crystal; case; theory; remark; result
HfO2 (amorphous, 6.7 surface OH per nm²); "surface Hf atom (bonded to 6 O, and to O of the adsorbate; 2.3 Å below the adsorbate-free surface's top heavy atom; one of 2 alike) beside intact adsorbed butanal, adsorbed at a surface density of 0.84 × 10¹⁴ per cm²"; PBEsol ΔSCF on r²SCAN+rVV10 geometries; "its lab check passed, but had no case like this; one small patch, and a learned potential made the glass; a bond of the surface opens; less sure for a transition metal in a compound"; core-level Hf 4f7/2 binding-energy shift (relative to the substrate's own line) 0.42 eV
bare amorphous InGaZnO4; Hf atom (bonded to 4 N, and to 2 O of the surface) of intact adsorbed Hf(NMe2)4, coverage 0.86 per nm²; HSE06 ΔSCF on r²SCAN+rVV10 geometries; "not checked against measurements; one small patch, and a learned potential made the glass; partly dissociated, with a bond stretched by over 18%; less sure for a transition metal in a compound"; core-level Hf 4f7/2 binding-energy shift (relative to Hf bonded to 4 N in gaseous Hf(NMe2)4) 2.17 eV